DFT results

gaseous SeBr by PBE0-D3(BJ) => Se-Br distance (centre to ligand) 2.261 Å, intrinsic atomic orbital charge on the central Se 0.04 e, Bader charge on the central Se 0.16 e
gaseous SeBr3⁺, singlet, cation of: selenium tribromide by ωB97X-D3(BJ) => Se-Br distance (center to ligand) 2.254 Å, Br-Se-Br angle 102 degrees